Simulation summary

Crystal; Symmetry; System; Theory; Remark; Result
CsCl-type TiZn; -; (110) face, film thickness 6.6 Å; DFT-PBE; doubtful: it includes the strain energy of another functional's geometry; surface energy 1.83 J m-2
LaB₅C; P4mm; P_C, 1-in-4 replacement; DFT-PBE; -; "cell length a 4.194 Å; unit cell dimension c 4.078 Å; average nearest-neighbor distance at the 5-coordinate dopant site 1.910 Å; atomic volume change ΔΩ/Ω0 4.591 %"